Simulation summary

[HSE06 on r2SCAN geometries] GeTe in R3m, polar rhombohedral structure, in biaxial tension in (10-10), equal strains in the plane, free along its normal (remark: not checked against measurements; a rough estimate, from a coarse k-mesh; in r2SCAN an instability sets in before the peak): biaxial σ_ideal (est. at r2SCAN peak strain) = 3.77 GPa
[DFT (PBEsol)] GaSb in F-43m, in biaxial tension in (110), equal strains in the plane, free along its normal (remark: not checked against measurements): first-peak true stress of the perfect crystal in biaxial tension = 8.40 GPa, in-plane equibiaxial strain ΔL/L0 at the stress peak = 14 %
[RPBE] Al3Sc in Pm-3m, L12 structure, in biaxial tension in (111), equal strains in the plane, free along its normal (remark: not checked against measurements; in r2SCAN an instability sets in before the peak): first-peak true stress of the perfect crystal in biaxial tension = 12.4 GPa, in-plane equibiaxial strain ΔL/L0 at the stress peak = 22 %
[RPBE] Ru in Fm3̄m, biaxial tension, εxx = εyy, σzz = 0, z ⊥ (110) (remark: not checked against measurements; in r2SCAN an instability sets in before the peak): first-peak true stress of the perfect crystal in biaxial tension = 40.0 GPa, in-plane equibiaxial strain ΔL/L0 at the stress peak = 14 %